Calculated properties

intermetallic NiZn6 in Cmcm was studied in r²SCAN, where its hyperbolic window width equals 0.00 eV and its average imaginary part of the interband relative permittivity (800–2500 nm) equals 47.

KCu2Se2 in I4/mmm was studied in r²SCAN, where its hyperbolic window width equals 0.42 eV and its average imaginary part of the interband relative permittivity (800–2500 nm) equals 3.6.

intermetallic BaNiAl9 in P63/mmc was studied in r²SCAN, where its hyperbolic window width equals 0.00 eV and its average imaginary part of the interband relative permittivity (800–2500 nm) equals 61.

ScGa3Al2 in Cmmm was studied in r²SCAN, where its hyperbolic window width equals 0.00 eV and its average imaginary part of the interband relative permittivity (800–2500 nm) equals 75.

intermetallic Nb2V5W4 in P-1 was studied in r²SCAN, where its hyperbolic window width equals 0.00 eV and its average imaginary part of the interband relative permittivity (800–2500 nm) equals 41.

Within r²SCAN, intermetallic TiPdZn in P63/mmc is found to have a hyperbolic window width of 0.00 eV and an average imaginary part of the interband relative permittivity (800–2500 nm) of 43.

intermetallic Sc6PtAl5 in Cmmm was studied in r²SCAN, where its hyperbolic window width equals 0.00 eV and its average imaginary part of the interband relative permittivity (800–2500 nm) equals 37.

Within r²SCAN, intermetallic MoPd2Au in R-3m is found to have a hyperbolic window width of 0.00 eV and an average imaginary part of the interband relative permittivity (800–2500 nm) of 46.